First-principles data

formula  symmetry  functional  heat of formation [eV per atom]
Ru4RhAl5  P4/mmm  r2SCAN-L  -0.77
Mg2RuH6  Fm-3m  r2SCAN  -0.40
LiGaS2  I-42d  PET-MAD-S 1.6 (machine-learned potential)  -1.22
LiCuInAlS4  I-4  PBEsol  -0.89